Calculated properties

* substrate-free Hf0.5Zr0.5O2 film with a thickness of 8 cation layers, cut parallel to the (011) plane of the polar Pca21 crystal, polar axis c, Hf and Zr in alternate planes, with 1 H2O taken up on each face and 1 × (H⁺ taken off on the positive face and H⁺ added on the negative face) per 37 Å² cell: r2SCAN+rVV10 (remark: not checked against measurements) (d_7,8 − d_bulk)/d_bulk for cation planes numbered from the +P face -7.4 %
* substrate-free HfO2 film with a thickness of 8 cation layers, cut parallel to the (011) plane of the polar Pca21 crystal, polar axis c, with 1 × (NH2⁻ added on the positive face and H⁺ added on the negative face) per 37 Å² cell: r2SCAN+rVV10 (remark: not checked against measurements) (d_7,8 − d_bulk)/d_bulk for cation planes numbered from the +P face -9.8 %